Task: estimate the LDA result for GaN (wurtzite), Y content 4.17% of cation sites (0 GPa, Ga₄₆Y₂N₄₈ quasirandom supercell, single configuration) (remark: the same calculation in r2SCAN+rVV10 missed its lab check).
Answer: in-plane optical dielectric constant (perpendicular to c) 5.78 and ε∞ (E ∥ c) 5.94

Task: estimate the LDA result for wurtzite AlN with Hf on 4.17% of the cation sites and C on 4.17% of the anion sites (stress-free, one quasi-random Al46Hf2C2N46 cell) (remark: the same calculation in r2SCAN+rVV10 missed its lab check).
Answer: in-plane optical dielectric constant (perpendicular to c) 4.72 and ε∞ (E ∥ c) 5.02

Q: What does r2SCAN give for wurtzite Al0.75Sc0.25N with O on 6.25% of the anion sites and compensating vacancies on 2.08% of the cation sites (stress-free, one quasi-random Al35Sc12N45O3 cell) (remark: the same calculation in r2SCAN+rVV10 missed its lab check)?
A: The in-plane optical dielectric constant (perpendicular to c) is 4.64 and the ε∞ (E ∥ c) is 4.80.

Task: estimate the r2SCAN+rVV10 result for wurtzite GaN with Ca on 16.7% of the cation sites and Si on 16.7% of the cation sites ((0001) film at +2% biaxial strain, one quasi-random Ga32Ca8Si8N48 cell) (remark: this method missed its lab check).
Answer: in-plane optical dielectric constant (perpendicular to c) 5.47 and ε∞ (E ∥ c) 5.45

Q: What does r2SCAN give for wurtzite Al0.75Sc0.25N with Hf on 6.25% of the cation sites and compensating vacancies on 2.08% of the cation sites ((0001) film at -3% biaxial strain, one quasi-random Al32Sc12Hf3N48 cell) (remark: the same calculation in r2SCAN+rVV10 missed its lab check)?
A: The in-plane optical dielectric constant (perpendicular to c) is 4.95 and the ε∞ (E ∥ c) is 5.21.

Task: estimate the r2SCAN result for AlN (wurtzite), Lu content 8.33% of cation sites ((0001) film, εxx = εyy = +2%, single SQS cell (Al₄₄Lu₄N₄₈)) (remark: the same calculation in r2SCAN+rVV10 missed its lab check).
Answer: in-plane optical dielectric constant (perpendicular to c) 4.45 and ε∞ (E ∥ c) 4.61

Q: What does r2SCAN+rVV10 give for Li and Si co-doped wurtzite AlN (2.08% and 4.17% of cation sites, respectively) (0 GPa, Al₄₅Si₂LiN₄₈ quasirandom supercell, single configuration) (remark: this method missed its lab check)?
A: The in-plane optical dielectric constant (perpendicular to c) is 4.20 and the ε∞ (E ∥ c) is 4.40.

Task: estimate the r2SCAN+rVV10 result for wurtzite AlN with Sc on 25% of the cation sites ((0001) film at -2% biaxial strain, one quasi-random Al36Sc12N48 cell) (remark: this method missed its lab check).
Answer: in-plane optical dielectric constant (perpendicular to c) 4.77 and ε∞ (E ∥ c) 4.98

Q: What does LDA give for Mg and Zr co-doped wurtzite AlN (8.33% and 8.33% of cation sites, respectively) ((0001) film, εxx = εyy = -3%, single SQS cell (Al₄₀Mg₄Zr₄N₄₈)) (remark: the same calculation in r2SCAN+rVV10 missed its lab check)?
A: The in-plane optical dielectric constant (perpendicular to c) is 4.89 and the ε∞ (E ∥ c) is 5.20.

Q: What does PBEsol give for Zn and Hf co-doped wurtzite AlN (8.33% and 8.33% of cation sites, respectively) ((0001) film, εxx = εyy = -2%, single SQS cell (Al₄₀Zn₄Hf₄N₄₈)) (remark: the same calculation in r2SCAN+rVV10 missed its lab check)?
A: The in-plane optical dielectric constant (perpendicular to c) is 5.00 and the ε∞ (E ∥ c) is 5.37.

Task: estimate the PBEsol result for AlN (wurtzite), In content 16.7% of cation sites ((0001) film, εxx = εyy = -2%, single SQS cell (Al₄₀In₈N₄₈)) (remark: the same calculation in r2SCAN+rVV10 missed its lab check).
Answer: in-plane optical dielectric constant (perpendicular to c) 4.92 and ε∞ (E ∥ c) 5.23

Q: What does LDA give for Al₀.₇₅Sc₀.₂₅N (wurtzite), Ga content 8.33% of cation sites ((0001) film, εxx = εyy = -2%, single SQS cell (Al₃₂Sc₁₂Ga₄N₄₈)) (remark: the same calculation in r2SCAN+rVV10 missed its lab check)?
A: The in-plane optical dielectric constant (perpendicular to c) is 5.22 and the ε∞ (E ∥ c) is 5.46.

Task: estimate the PBEsol result for ZnO (wurtzite), Mg content 16.7% of cation sites ((0001) film, εxx = εyy = -3%, single SQS cell (Zn₄₀Mg₈O₄₈)) (remark: the same calculation in r2SCAN+rVV10 missed its lab check).
Answer: in-plane optical dielectric constant (perpendicular to c) 4.53 and ε∞ (E ∥ c) 4.73

Q: What does r2SCAN give for AlN (wurtzite), Gd content 4.17% of cation sites (0 GPa, Al₄₆Gd₂N₄₈ quasirandom supercell, single configuration) (remark: the same calculation in r2SCAN+rVV10 missed its lab check)?
A: The in-plane optical dielectric constant (perpendicular to c) is 4.35 and the ε∞ (E ∥ c) is 4.52.

Q: What does HSE06 give for wurtzite Al0.83Sc0.17N with Y on 8.33% of the cation sites (stress-free, one quasi-random Al36Sc8Y4N48 cell) (remark: the same calculation in r2SCAN+rVV10 missed its lab check)?
A: The in-plane optical dielectric constant (perpendicular to c) is 4.65 and the ε∞ (E ∥ c) is 4.83.

Task: estimate the r2SCAN+rVV10 result for Mg and Zr co-doped wurtzite AlN (4.17% and 4.17% of cation sites, respectively) (0 GPa, Al₄₄Mg₂Zr₂N₄₈ quasirandom supercell, single configuration) (remark: this method missed its lab check).
Answer: in-plane optical dielectric constant (perpendicular to c) 4.36 and ε∞ (E ∥ c) 4.58

Task: estimate the r2SCAN result for wurtzite AlN with Ga on 16.7% of the cation sites and Lu on 16.7% of the cation sites (stress-free, one quasi-random Al32Ga8Lu8N48 cell) (remark: the same calculation in r2SCAN+rVV10 missed its lab check).
Answer: in-plane optical dielectric constant (perpendicular to c) 4.81 and ε∞ (E ∥ c) 4.96

Task: estimate the r2SCAN+rVV10 result for Ga₀.₇₅Sc₀.₂₅N (wurtzite), Y content 12.5% of cation sites (0 GPa, Ga₃₀Sc₁₂Y₆N₄₈ quasirandom supercell, single configuration) (remark: this method missed its lab check).
Answer: in-plane optical dielectric constant (perpendicular to c) 5.89 and ε∞ (E ∥ c) 6.05

Task: estimate the LDA result for wurtzite AlN with Sc on 27.1% of the cation sites ((0001) film at -1% biaxial strain, one quasi-random Al35Sc13N48 cell) (remark: the same calculation in r2SCAN+rVV10 missed its lab check).
Answer: in-plane optical dielectric constant (perpendicular to c) 5.19 and ε∞ (E ∥ c) 5.44

Q: What does r2SCAN give for Zn and Zr co-doped wurtzite AlN (8.33% and 8.33% of cation sites, respectively) ((0001) film, εxx = εyy = +1%, single SQS cell (Al₄₀Zn₄Zr₄N₄₈)) (remark: the same calculation in r2SCAN+rVV10 missed its lab check)?
A: The in-plane optical dielectric constant (perpendicular to c) is 4.70 and the ε∞ (E ∥ c) is 4.96.

Q: What does r2SCAN give for w-ZnO with 25% Mg on the cation sublattice, ordered as complete columns parallel to c (relaxed lattice, Zn₃₆Mg₁₂O₄₈ simulation cell) (remark: the same calculation in r2SCAN+rVV10 missed its lab check)?
A: The in-plane optical dielectric constant (perpendicular to c) is 3.77 and the ε∞ (E ∥ c) is 3.85.

Q: What does r2SCAN give for wurtzite Al₀.₇₅Sc₀.₂₅N:C,O (4.17% C and 4.17% O on an anion-site basis) (0 GPa, Al₃₆Sc₁₂C₂N₄₄O₂ quasirandom supercell, single configuration) (remark: the same calculation in r2SCAN+rVV10 missed its lab check)?
A: The in-plane optical dielectric constant (perpendicular to c) is 4.81 and the ε∞ (E ∥ c) is 5.19.

Task: estimate the r2SCAN result for GaN (wurtzite), Er content 33.3% of cation sites (0 GPa, Ga₃₂Er₁₆N₄₈ quasirandom supercell, single configuration) (remark: the same calculation in r2SCAN+rVV10 missed its lab check).
Answer: in-plane optical dielectric constant (perpendicular to c) 5.92 and ε∞ (E ∥ c) 6.01

Q: What does LDA give for Be and Si co-doped wurtzite GaN (8.33% and 8.33% of cation sites, respectively) (0 GPa, Ga₄₀Be₄Si₄N₄₈ quasirandom supercell, single configuration) (remark: the same calculation in r2SCAN+rVV10 missed its lab check)?
A: The in-plane optical dielectric constant (perpendicular to c) is 5.50 and the ε∞ (E ∥ c) is 5.69.